| Compound | Case | Theory | Magnetisation integrated within the Si<sub>2</sub>HCl<sub>3</sub> group's atomic spheres at t = 75.73 fs [μB] | Magnetisation integrated within the Si<sub>2</sub>HCl<sub>3</sub> group's atomic spheres at t = 87.21 fs [μB] | Magnetisation integrated within the Si<sub>2</sub>HCl<sub>3</sub> group's atomic spheres at t = 101.1 fs [μB] |
|---|---|---|---|---|---|
| initially bare Si(100), with buckled dimers (p(2×2)), then modified (added HCl: 6.8 per nm²) | recoil ejection of Si2HCl3 from the surface, kick along the outward normal to the group Si2HCl3 as a whole, which has 2 Si-Si bonds to the surface and whose Si lies 3.16 Å below the highest atom, 1.18 nm² cell at 0 K, one trajectory after a recoil of 23.22 eV | r²SCAN molecular dynamics | 0.00 | 0.00 | 0.00 |